Simulation summary

CuCrSe2 [R3m] (at 15 GPa) was studied in r2SCAN, where its net moment equals 0.75 μB/atom.
Within r2SCAN, Mn3AgN [P-4m2] is found to have a net moment of 0.00 μB/atom.